DFT results

compound  case  theory  remark  core-level Mo 3d5/2 binding energy (from the Fermi level, calibrated to one measured line) [eV]  core-level Mo 3d5/2 binding-energy shift (relative to the substrate's own line) [eV]
clean Mo(110)  surface Mo atom (bonded to H and 10 Mo; level with the adsorbate-free surface's top heavy atom) beside intact adsorbed Hf(NEt2)4, coverage 0.65 per nm²  RPBE ΔSCF on r²SCAN+rVV10 geometries  its lab check passed, but had no case like this  227.63  -0.26